compound, case, theory, remark, result
bare (100)-oriented silicon surface with asymmetric dimers in a primitive (2×2) pattern, "surface Si atom (bonded to 3 Si, and to Cl of the adsorbate; 0.4 Å below the adsorbate-free surface's top heavy atom) beside intact adsorbed AlMe2Cl, coverage 0.85 per nm²", r2SCAN on r2SCAN+rVV10 geometries, "partly dissociated, with a bond stretched by over 18%; at best metastable, as a reacted form is lower", "Bader charge of Si (ground state) 0.23 e; Bader charge of Si (with the core hole, counting its charge) -0.65 e"
alpha-quartz O2Si, "As(Si), charge +1, atom: Si with 4 O at 1.60 to 1.68 Å, 3.1 Å from the defect", r2SCAN meta-GGA, -, Bader charge of Si (ground state) 3.23 e; change in the Bader charge of Si (from the perfect crystal) 0.00 e
β-N4Si3, "Ge(Si)-O(N) pair, charge -1, on the N site with 3 Si at 1.73 Å, atom: Si with 1 O at 1.63 Å and 3 N at 1.73 to 1.74 Å, 1.6 Å from the defect", r2SCAN meta-GGA, -, Bader charge of Si (ground state) 3.15 e; change in the Bader charge of Si (from the perfect crystal) 0.04 e